We ran DD-r2SCAN on Mg on Si's site in α-quartz SiO2 (P3221) (in its lowest form at each charge) (remark: the supercell may bias an open shell's anisotropy; not checked against measurements) and found that its minimum principal component of the elastic dipole tensor, charge state -1, Fermi level at the valence band maximum (positive for expansion) is 0.8 eV, its middle of the three eigenvalues of the elastic dipole P, charge state q = -1, Fermi level pinned at the VBM, P > 0 for expansion is 2.2 eV and its most positive principal value of the elastic dipole tensor for charge state -1, Fermi level pinned at the VBM (positive for an expansive defect) is 7.8 eV.

When a Mg-vacancy complex (V_Ta–Mg_Ta) in bcc Ta (minimum-energy geometry along the jump path) is calculated with GGA-PBEsol (remark: a rival form or path lies close; this method missed its lab check), the minimum principal component of the elastic dipole tensor (positive = expansive) is -9.4 eV, the intermediate eigenvalue of the elastic dipole tensor (positive for lattice expansion) is -7.0 eV and the P1 (elastic dipole principal values ordered P1 ≥ P2 ≥ P3, positive for dilatation of the crystal) is -7.0 eV.

We ran r²SCAN on a vanadium substitutional on Ti in anatase TiO2 (I41/amd, tetragonal) (most stable geometry for each charge state) (remark: not checked against measurements) and found that its minimum principal component of the elastic dipole tensor, charge state +1, Fermi level at the valence band maximum (positive for expansion) is -3.7 eV, its middle of the three eigenvalues of the elastic dipole P, charge state q = +1, Fermi level pinned at the VBM, P > 0 for expansion is -3.5 eV and its most positive principal value of the elastic dipole tensor for charge state +1, Fermi level pinned at the VBM (positive for an expansive defect) is -1.1 eV.

When a Ca interstitial (Ca_i) in 3C-SiC (minimum-energy geometry along the jump path) is calculated with GGA-PBEsol (remark: a rival form or path lies close; not checked against measurements), the minimum principal component of the elastic dipole tensor, charge state +2, Fermi level at the valence band maximum (positive for expansion) is 19.6 eV, the middle of the three eigenvalues of the elastic dipole P, charge state q = +2, Fermi level pinned at the VBM, P > 0 for expansion is 29.9 eV and the most positive principal value of the elastic dipole tensor for charge state +2, Fermi level pinned at the VBM (positive for an expansive defect) is 36.2 eV.

When the H–O complex (H_i–O_N) in c-BN (most stable geometry for each charge state) is calculated with DD-r2SCAN (remark: the pair may not be bound; not checked against measurements), the minimum principal component of the elastic dipole tensor, charge state +2, Fermi level at the valence band maximum (positive for expansion) is 5.0 eV, the middle of the three eigenvalues of the elastic dipole P, charge state q = +2, Fermi level pinned at the VBM, P > 0 for expansion is 7.6 eV and the most positive principal value of the elastic dipole tensor for charge state +2, Fermi level pinned at the VBM (positive for an expansive defect) is 25.2 eV.

We ran HSE on K on Al's site in wurtzite AlN (P63mc) (in its lowest form at each charge) (remark: not checked against measurements) and found that its minimum principal component of the elastic dipole tensor, charge state -1, Fermi level at the valence band maximum (positive for expansion) is 12.9 eV, its middle of the three eigenvalues of the elastic dipole P, charge state q = -1, Fermi level pinned at the VBM, P > 0 for expansion is 25.3 eV and its most positive principal value of the elastic dipole tensor for charge state -1, Fermi level pinned at the VBM (positive for an expansive defect) is 27.2 eV.

We ran r²SCAN on a Pd substitutional on Si (Pd_Si) in zinc-blende SiGe (atomically ordered alloy, global-minimum geometry for each charge state q) (remark: not checked against measurements) and found that its minimum principal component of the elastic dipole tensor, charge state +1, Fermi level at the valence band maximum (positive for expansion) is -2.4 eV, its middle of the three eigenvalues of the elastic dipole P, charge state q = +1, Fermi level pinned at the VBM, P > 0 for expansion is -1.4 eV and its most positive principal value of the elastic dipole tensor for charge state +1, Fermi level pinned at the VBM (positive for an expansive defect) is 6.4 eV.

When a Pt-vacancy complex (V_Mo–Pt_Mo) in Mo (minimum-energy geometry along the jump path) is calculated with r²SCAN (remark: a rival form or path lies close; the same calculation in PBEsol missed its lab check), the minimum principal component of the elastic dipole tensor (positive = expansive) is -13.2 eV, the intermediate eigenvalue of the elastic dipole tensor (positive for lattice expansion) is -10.5 eV and the P1 (elastic dipole principal values ordered P1 ≥ P2 ≥ P3, positive for dilatation of the crystal) is -10.5 eV.

When interstitial H next to interstitial O in hexagonal La2O3 (P-3m1) (in its lowest form at each charge) is calculated with HSE (remark: the same atoms are lower as another defect; the pair may not be bound; the supercell may bias an open shell's anisotropy; not checked against measurements), the minimum principal component of the elastic dipole tensor, charge state +2, Fermi level at the valence band maximum (positive for expansion) is 14.5 eV, the middle of the three eigenvalues of the elastic dipole P, charge state q = +2, Fermi level pinned at the VBM, P > 0 for expansion is 17.1 eV and the most positive principal value of the elastic dipole tensor for charge state +2, Fermi level pinned at the VBM (positive for an expansive defect) is 20.6 eV.

We ran r²SCAN on a C substitutional on O (C_O) in rutile SnO2 (most stable geometry for each charge state) (remark: the supercell may bias an open shell's anisotropy; not checked against measurements) and found that its minimum principal component of the elastic dipole tensor, charge state -1, Fermi level at the valence band maximum (positive for expansion) is 9.9 eV, its middle of the three eigenvalues of the elastic dipole P, charge state q = -1, Fermi level pinned at the VBM, P > 0 for expansion is 10.3 eV and its most positive principal value of the elastic dipole tensor for charge state -1, Fermi level pinned at the VBM (positive for an expansive defect) is 11.4 eV.

We ran GGA-PBEsol on the vacancy–Zn complex (V_In–Zn_In) in cubic In2O3 (minimum-energy geometry along the jump path) (remark: the pair may not be bound; a rival form or path lies close; not checked against measurements) and found that its minimum principal component of the elastic dipole tensor, charge state -4, Fermi level at the valence band maximum (positive for expansion) is 4.7 eV, its middle of the three eigenvalues of the elastic dipole P, charge state q = -4, Fermi level pinned at the VBM, P > 0 for expansion is 5.3 eV and its most positive principal value of the elastic dipole tensor for charge state -4, Fermi level pinned at the VBM (positive for an expansive defect) is 9.6 eV.

When an Ag interstitial (Ag_i) in baddeleyite-type HfO2 (minimum-energy geometry along the jump path) is calculated with r²SCAN (remark: a rival form or path lies close; the supercell may bias an open shell's anisotropy; not checked against measurements), the minimum principal component of the elastic dipole tensor, charge state +2, Fermi level at the valence band maximum (positive for expansion) is 6.7 eV, the middle of the three eigenvalues of the elastic dipole P, charge state q = +2, Fermi level pinned at the VBM, P > 0 for expansion is 17.3 eV and the most positive principal value of the elastic dipole tensor for charge state +2, Fermi level pinned at the VBM (positive for an expansive defect) is 20.0 eV.

When the O–Ge complex (O_i–Ge_Zr) in baddeleyite (ZrO2) (most stable geometry for each charge state) is calculated with HSE (remark: the supercell may bias an open shell's anisotropy; not checked against measurements), the minimum principal component of the elastic dipole tensor, charge state +1, Fermi level at the valence band maximum (positive for expansion) is -4.7 eV, the middle of the three eigenvalues of the elastic dipole P, charge state q = +1, Fermi level pinned at the VBM, P > 0 for expansion is 2.9 eV and the most positive principal value of the elastic dipole tensor for charge state +1, Fermi level pinned at the VBM (positive for an expansive defect) is 13.3 eV.

We ran HSE on the F–Li complex (F_i–Li_Ga) in GaN (most stable geometry for each charge state) (remark: not checked against measurements) and found that its minimum principal component of the elastic dipole tensor, charge state -1, Fermi level at the valence band maximum (positive for expansion) is 6.6 eV, its middle of the three eigenvalues of the elastic dipole P, charge state q = -1, Fermi level pinned at the VBM, P > 0 for expansion is 7.9 eV and its most positive principal value of the elastic dipole tensor for charge state -1, Fermi level pinned at the VBM (positive for an expansive defect) is 19.4 eV.

We ran GGA-PBEsol on Mn on Nb's site next to a vacancy of Nb in Nb (Im-3m) (in the lowest form on its migration path) (remark: this method missed its lab check) and found that its minimum principal component of the elastic dipole tensor (positive = expansive) is -18.1 eV, its intermediate eigenvalue of the elastic dipole tensor (positive for lattice expansion) is -18.1 eV and its P1 (elastic dipole principal values ordered P1 ≥ P2 ≥ P3, positive for dilatation of the crystal) is -16.8 eV.

We ran HSE on an As-vacancy complex (V_C–As_C) in cubic diamond (C) (most stable geometry for each charge state) and found that its minimum principal component of the elastic dipole tensor, charge state -1, Fermi level at the valence band maximum (positive for expansion) is -20.1 eV, its middle of the three eigenvalues of the elastic dipole P, charge state q = -1, Fermi level pinned at the VBM, P > 0 for expansion is 31.8 eV and its most positive principal value of the elastic dipole tensor for charge state -1, Fermi level pinned at the VBM (positive for an expansive defect) is 31.8 eV.

When a vacancy of O next to a vacancy of Zr in HfZrO4 (Pc) (an ordered alloy, in its lowest form at each charge) is calculated with r²SCAN (remark: the supercell may bias an open shell's anisotropy; not checked against measurements), the minimum principal component of the elastic dipole tensor, charge state -3, Fermi level at the valence band maximum (positive for expansion) is -0.1 eV, the middle of the three eigenvalues of the elastic dipole P, charge state q = -3, Fermi level pinned at the VBM, P > 0 for expansion is 11.2 eV and the most positive principal value of the elastic dipole tensor for charge state -3, Fermi level pinned at the VBM (positive for an expansive defect) is 14.8 eV.

We ran RPBE on substitutional Li (Li_Ru) in Ru (remark: the same calculation in PBEsol missed its lab check) and found that its minimum principal component of the elastic dipole tensor (positive = expansive) is -2.6 eV, its intermediate eigenvalue of the elastic dipole tensor (positive for lattice expansion) is -2.6 eV and its P1 (elastic dipole principal values ordered P1 ≥ P2 ≥ P3, positive for dilatation of the crystal) is -0.5 eV.

We ran HSE on interstitial H next to interstitial H in Si2N2O (Cmc21) (in its lowest form at each charge) (remark: not checked against measurements) and found that its algebraically smallest eigenvalue of Pij, the elastic dipole tensor, in the 0 charge state (positive if the crystal expands) is 3.4 eV, its P2 (q = 0), elastic dipole tensor eigenvalue with P1 ≤ P2 ≤ P3 (positive for expansion) is 3.9 eV and its largest principal value of the elastic dipole tensor in charge state 0 (positive for lattice expansion) is 6.2 eV.

When the vacancy–F complex (V_O–F_O) in quartz-type GeO2 (minimum-energy geometry along the jump path) is calculated with GGA-PBEsol (remark: a rival form or path lies close; not checked against measurements), the minimum principal component of the elastic dipole tensor, charge state +1, Fermi level at the valence band maximum (positive for expansion) is -3.3 eV, the middle of the three eigenvalues of the elastic dipole P, charge state q = +1, Fermi level pinned at the VBM, P > 0 for expansion is -3.2 eV and the most positive principal value of the elastic dipole tensor for charge state +1, Fermi level pinned at the VBM (positive for an expansive defect) is 1.5 eV.

When the Sn–B complex (Sn_Si–B_Si) in Si (most stable geometry for each charge state) is calculated with HSE, the minimum principal component of the elastic dipole tensor, charge state -1, Fermi level at the valence band maximum (positive for expansion) is -4.2 eV, the middle of the three eigenvalues of the elastic dipole P, charge state q = -1, Fermi level pinned at the VBM, P > 0 for expansion is -4.2 eV and the most positive principal value of the elastic dipole tensor for charge state -1, Fermi level pinned at the VBM (positive for an expansive defect) is -2.7 eV.

When the Li–Ga complex (Li_Zn–Ga_Zn) in ZnGaInO4 (P2/m, monoclinic) (ordered cations, ground-state configuration in each charge state) is calculated with HSE (remark: not checked against measurements), the algebraically smallest eigenvalue of Pij, the elastic dipole tensor, in the 0 charge state (positive if the crystal expands) is -5.9 eV, the P2 (q = 0), elastic dipole tensor eigenvalue with P1 ≤ P2 ≤ P3 (positive for expansion) is -4.9 eV and the largest principal value of the elastic dipole tensor in charge state 0 (positive for lattice expansion) is -4.3 eV.

When Al on Co's site in B20 CoSi (P213) is calculated with r²SCAN (remark: not checked against measurements), the minimum principal component of the elastic dipole tensor (positive = expansive) is 9.4 eV, the intermediate eigenvalue of the elastic dipole tensor (positive for lattice expansion) is 9.4 eV and the P1 (elastic dipole principal values ordered P1 ≥ P2 ≥ P3, positive for dilatation of the crystal) is 13.3 eV.

We ran HSE on the O–C complex (O_i–C_N) in beta-Si3N4 (most stable geometry for each charge state) (remark: not checked against measurements) and found that its minimum principal component of the elastic dipole tensor, charge state -1, Fermi level at the valence band maximum (positive for expansion) is -0.5 eV, its middle of the three eigenvalues of the elastic dipole P, charge state q = -1, Fermi level pinned at the VBM, P > 0 for expansion is 6.6 eV and its most positive principal value of the elastic dipole tensor for charge state -1, Fermi level pinned at the VBM (positive for an expansive defect) is 14.1 eV.

When an Au substitutional on Cu (Au_Cu) in theta-Al2Cu (I4/mcm, tetragonal) is calculated with r²SCAN (remark: not checked against measurements), the minimum principal component of the elastic dipole tensor (positive = expansive) is 5.7 eV, the intermediate eigenvalue of the elastic dipole tensor (positive for lattice expansion) is 5.7 eV and the P1 (elastic dipole principal values ordered P1 ≥ P2 ≥ P3, positive for dilatation of the crystal) is 8.0 eV.

When interstitial Mo in α-Al2O3 (R-3c) (in its lowest form at each charge) is calculated with r²SCAN (remark: the supercell may bias an open shell's anisotropy; not checked against measurements), the minimum principal component of the elastic dipole tensor, charge state +1, Fermi level at the valence band maximum (positive for expansion) is 24.7 eV, the middle of the three eigenvalues of the elastic dipole P, charge state q = +1, Fermi level pinned at the VBM, P > 0 for expansion is 27.3 eV and the most positive principal value of the elastic dipole tensor for charge state +1, Fermi level pinned at the VBM (positive for an expansive defect) is 36.6 eV.

When an In substitutional on Si (In_Si) in α-MoSi2 (I4/mmm, tetragonal) is calculated with r²SCAN (remark: not checked against measurements), the minimum principal component of the elastic dipole tensor (positive = expansive) is 9.3 eV, the intermediate eigenvalue of the elastic dipole tensor (positive for lattice expansion) is 9.3 eV and the P1 (elastic dipole principal values ordered P1 ≥ P2 ≥ P3, positive for dilatation of the crystal) is 19.5 eV.

When N on O's site next to a vacancy of O in cubic Y2O3 (Ia-3) (in its lowest form at each charge) is calculated with DD-r2SCAN (remark: not checked against measurements), the minimum principal component of the elastic dipole tensor, charge state +1, Fermi level at the valence band maximum (positive for expansion) is -0.7 eV, the middle of the three eigenvalues of the elastic dipole P, charge state q = +1, Fermi level pinned at the VBM, P > 0 for expansion is 5.7 eV and the most positive principal value of the elastic dipole tensor for charge state +1, Fermi level pinned at the VBM (positive for an expansive defect) is 7.1 eV.

When a phosphorus–gallium divacancy (V_P–V_Ga) in GaP (most stable geometry for each charge state) is calculated with HSE (remark: not checked against measurements), the minimum principal component of the elastic dipole tensor, charge state -2, Fermi level at the valence band maximum (positive for expansion) is -18.0 eV, the middle of the three eigenvalues of the elastic dipole P, charge state q = -2, Fermi level pinned at the VBM, P > 0 for expansion is -8.9 eV and the most positive principal value of the elastic dipole tensor for charge state -2, Fermi level pinned at the VBM (positive for an expansive defect) is -8.1 eV.

We ran r²SCAN on a vacancy of O next to interstitial H in HfSiO4 (I41/amd) (in its lowest form at each charge) (remark: not checked against measurements) and found that its minimum principal component of the elastic dipole tensor, charge state -3, Fermi level at the valence band maximum (positive for expansion) is 1.7 eV, its middle of the three eigenvalues of the elastic dipole P, charge state q = -3, Fermi level pinned at the VBM, P > 0 for expansion is 8.4 eV and its most positive principal value of the elastic dipole tensor for charge state -3, Fermi level pinned at the VBM (positive for an expansive defect) is 14.1 eV.

When a Mg substitutional on Ti (Mg_Ti) in C54-TiSi2 is calculated with r²SCAN (remark: not checked against measurements), the minimum principal component of the elastic dipole tensor (positive = expansive) is 2.4 eV, the intermediate eigenvalue of the elastic dipole tensor (positive for lattice expansion) is 4.9 eV and the P1 (elastic dipole principal values ordered P1 ≥ P2 ≥ P3, positive for dilatation of the crystal) is 9.1 eV.

We ran RPBE on a Sb substitutional on Ta (Sb_Ta) in theta-TaN (P-6m2, hexagonal) (remark: not checked against measurements) and found that its minimum principal component of the elastic dipole tensor (positive = expansive) is 7.8 eV, its intermediate eigenvalue of the elastic dipole tensor (positive for lattice expansion) is 7.8 eV and its P1 (elastic dipole principal values ordered P1 ≥ P2 ≥ P3, positive for dilatation of the crystal) is 17.7 eV.